First-principles data

| Compound | Space group | System | Functional | Remark | Substitutional energy [eV] |
|---|---|---|---|---|---|
| rhombohedral ZnIn2SiO6 | R-3, #148 | gallium substituting for zinc (Ga_Zn), site fraction 1/4 | MACE-MPA-0 (machine-learned potential) | - | -0.5 |
| rhombohedral CuInSi2O6 | R3, #146 | antimony substituting for silicon (Sb_Si) (site 1 of 2), site fraction 1/8 | rMS-RPBEl | doubtful: it includes the strain energy of another functional's geometry | 5.2 |
| MgZnSe2 | I-42d | Sb substituting for Mg, 1 in 8 | LDA | doubtful: it includes the strain energy of another functional's geometry | 4.3 |
| orthorhombic Cd2Zn3O5 (cadmium zinc oxide) | Imm2, #44 | lanthanum substituting for cadmium (La_Cd), site fraction 1/6 | MACE-MPA-0 (machine-learned potential) | - | -4.7 |
| tetragonal Ba3In2O5Se | P4/mmm, #123 | bismuth substituting for selenium (Bi_Se), site fraction 1/4 | r2SCAN+D3(BJ)-ATM | - | 3.3 |
| rhombohedral CdInAsS | R3m, #160 | zinc substituting for cadmium (Zn_Cd), site fraction 1/7 | LDA | doubtful: it includes the strain energy of another functional's geometry | -0.1 |
| WPt6Cu | P4/mmm | Pd substituting for Pt (next to 4 Cu and 8 Pt), 1 in 24 | PBEsol | - | 0.0 |
| orthorhombic InGa4As2Sb3 | F222, #22 | germanium substituting for gallium (Ge_Ga) (site 2 of 2), site fraction 1/12 | LDA | doubtful: it includes the strain energy of another functional's geometry | 1.0 |
| trigonal La3Se2S | P-3m1, #164 | iodine substituting for sulfur (I_S), site fraction 1/4 | WC | doubtful: it includes the strain energy of another functional's geometry | 2.4 |
| PdPtSb2 | P-3m1 | Sn substituting for Sb, 1 in 18 | HSE06 | - | -0.2 |
| D011 nickel trialuminide | - | cadmium substituting for aluminum (Cd_Al) (3-fold site), site fraction 1/24 | r2SCAN | - | 1.1 |
| triclinic InGa4BP6 | P1, #1 | lead substituting for gallium (Pb_Ga) (site 1 of 4), site fraction 1/8 | MACE-MPA-0 (machine-learned potential) | - | 1.5 |